{"compound": "Cr adatom on Ti(0001)", "method": "DFT-PBEsol", "remark": "the same calculation in r2SCAN+rVV10 missed its lab check on metal adatoms; the program warned about an electronic state", "adsorption energy from the free atom (negative if bound) [eV]": -3.431}
{"compound": "amorphous phase of In-Ga-Zn-O with 2:1:2 cation stoichiometry", "system": "Ga atom (bonded to 4 O; 3.58 Å from the defect) at interstitial H (charge -1; as a hydroxyl; nearest metals Zn at 2.6 Å, Zn at 2.7 Å, In at 2.7 Å, Ga at 3.0 Å and Zn at 3.2 Å)", "method": "HSE06 on r2SCAN geometries", "remark": "such values missed their lab check; a learned potential made the glass; it may ionize in a larger cell; metals trap two of the electrons, and in HSE06 such forms are almost never as stable as charge +1; includes a lasting rearrangement of the glass", "quadrupole coupling C_Q of ⁷¹Ga [MHz]": 8.1}
{"compound": "corundum (Al2O3)", "system": "Hg substituting for Al (Hg_Al), charge 0, spin 1/2, about C1 symmetry, nucleus: O with 3 Al at 1.83 to 1.96 Å and 1 Hg at 2.28 Å, 2.69 Å from the atom with the most spin", "method": "DFT-HSE06", "net p spin on the atom (in its PAW sphere) [electrons]": 0.073}
{"compound": "InGaZnO4 (R3m) containing 1.4×10²¹ cm⁻³ of Ta_Ga defects (11.1% of Ga sites)", "system": "crystal with Ga and Zn in separate layers, periodic array of neutral dopants, at the undoped r2SCAN lattice, site symmetry m, no spin-orbit coupling", "method": "LAK on r2SCAN geometries", "remark": "not checked against measurements; another form is close in energy, and other methods may prefer it", "dopant scattering potential for electrons (rms matrix element times cell volume, between states 0.73 Å⁻¹ apart and 1.51 eV from the band edge) [eV Å³]": 53}
{"compound": "ordered Mg0.5Zn0.5O", "space_group": "Pmc2_1", "system": "Co interstitial (Co_i), an ordered alloy", "method": "DD-RSH-CAM", "distance from the Co atom to its nearest neighbour, O (charge +3) [Å]": 1.77, "distance from the Co atom to its nearest neighbour, O (charge +2) [Å]": 2.04, "distance from the Co atom to its nearest neighbour, O (charge 0) [Å]": 1.90}
{"compound": "hydroxylated (-111) surface of monoclinic HfO2 with 2.3 terminal and 2.3 bridging OH groups per nm²", "system": "C atom (in C8H19N2OW; bonded to 3 H and C; one of 6 alike) of the adsorbed product of the step O-W(NtBu)2(NMe2)* + H2O → O-W(NtBu)2(OH)* + HNMe2 (earlier: W(NtBu)2(NMe2)2 binds at O-H and loses NMe2 as HNMe2), coverage 0.76 per nm²", "method": "r2SCAN ΔSCF on r2SCAN+rVV10 geometries", "remark": "its lab check passed, but had no case like this; the product may have lower forms", "core-level C 1s binding energy (from the vacuum level of the adsorbate-free surface, calibrated to one measured line) [eV]": 289.79}
{"compound": "ordered Mg0.5Zn0.5Se", "space_group": "P-4m2", "system": "Ta substituting for Mg (Ta_Mg), an ordered alloy, in the growth that favours it most, with chemical potentials relative to the elements of -0.11 eV for Ta and -1.5 eV for Mg", "method": "r2SCAN+rVV10 with HSE06 band edges", "remark": "an unsure finite-size correction; not checked against measurements", "formation energy with Fermi level at valence band top (charge +3) [eV]": -1.42}
{"compound": "4H-SiC", "system": "H–S complex (H_i–S_C), on the quasi-cubic site of C, net spin 0 μB at charge +3 and 1 μB at charge +2", "method": "DD-r2SCAN", "remark": "a lower electronic state was found; it has rearranged away from the named sites; one charge is never the lowest (negative U); the pair isn't bound at some charges; one vibration describes it poorly; such values missed their lab check", "Huang Rhys factor (charge +3, from the geometry of charge +2)": 20, "effective phonon energy (charge +3, along the +3/+2 configuration coordinate) [meV]": 133, "effective phonon energy (charge +2, along the +3/+2 configuration coordinate) [meV]": 80}
{"compound": "amorphous In-Ga-O with In:Ga = 3:1", "system": "O atom (bonded to 4 In at 2.07 to 2.36 Å), defect-free, quenched sample 5", "method": "r2SCAN with semicore states", "remark": "such values missed their lab check; a learned potential made the glass", "quadrupole coupling C_Q of ¹⁷O [MHz]": 2.25}
{"compound": "amorphous Al2O3 on amorphous In3GaZn2O8", "system": "model's only O atom bonded to two Al in the amorphous Al2O3 in a stack", "method": "PBEsol on HSE06 geometries", "remark": "atoms' shifts narrowly missed their lab check; one small model of the interface", "initial-state O 1s binding-energy shift (relative to the mean line inside the amorphous Al2O3) [eV]": -0.96}
{"compound": "amorphous phase of In-Ga-Zn-O with 1:2:1 cation stoichiometry", "system": "In atom (neighbours O at 2.13, 2.15, 2.22, 2.36 and 2.64 Å; H at 1.70 Å; nearest metal Zn at 2.87 Å; 1.7 Å from the defect) at interstitial H (charge -1; as H on metal; nearest metals In at 1.7 Å, Ga at 2.5 Å, Ga at 3.1 Å, Ga at 3.1 Å and In at 3.2 Å)", "method": "DFT-r2SCAN", "remark": "such values missed their lab check, which had only other elements; a learned potential made the glass; usually not the lowest form at this charge", "quadrupole coupling C_Q of ¹¹⁵In [MHz]": -480, "field-gradient asymmetry η": 0.56}
{"compound": "clean β-Si3N4(10-10) surface", "system": "surface N atom (bonded to N and 2 Si; 0.1 Å below the adsorbate-free surface's top heavy atom; one of 2 alike) beside intact adsorbed O3, coverage 0.76 per nm²", "method": "r2SCAN on r2SCAN+rVV10 geometries", "remark": "a bond of the surface opens; less sure, as electrons probably drifted into a level that the hole pulls down", "Bader charge of N (with the core hole, counting its charge) [e]": -1.23}